First-principles data

## La2Sb3 (I-43d)
PBE results
calculated band gap: 0.0 eV

## K5Sc3Mo2S10 (C2/m)
HSE06 results
calculated band gap: 1.9 eV

## CsFeH3 (P63/mmc)
r2SCAN results
remark: the magnetic order is undecided
total magnetic moment per atom: 0.0 μB/atom

## CuMn2F6 (C2/m), element: Cu
r2SCAN+U+V results
mean Hubbard parameter U from r2SCAN linear-response calculations: 6.54 eV
mean linear-response V (metal–ligand, r2SCAN): 1.00 eV

## K3P (#194), gap: G0W0, wavelength: 589, thickness: 500
r2SCAN+rVV10 results
calculated Kane energy at the minimum direct band gap: 1.33 eV

## Li2MgSn (#225)
r2SCAN results
volumetric mass density: 3.55 g/cc
cohesion energy: 2.38 eV/atom
density of states at the Fermi energy: 0.201 per eV per atom

## Na3Cr2H9 (#146)
r2SCAN results
total magnetic moment per atom: 0.4 μB/atom

## NaCrVF6 (#149)
r2SCAN+U results
heat of formation: -3.0 eV/atom

## AgCd2InSe4 (#82)
r2SCAN+rVV10 results
total magnetic moment per atom: 0.0 μB/atom

## Zr2Fe3Sn (#166)
PBE results
volumetric mass density: 7.98 g/cc
energy above the lowest-energy combination of other phases: 76 meV/atom
cohesion energy: 5.31 eV/atom
density of states at the Fermi energy: 0.49 per eV per atom

## K4MnN3 (P-31m)
r2SCAN results
volumetric mass density: 2.08 g/cc
energy above the lowest-energy combination of other phases: 110 meV/atom
cohesion energy: 2.79 eV/atom
density of states at the Fermi energy: 0.06 per eV per atom

## LaOsPtP2 (#129)
r2SCAN results
total magnetic moment per atom: 0.0 μB/atom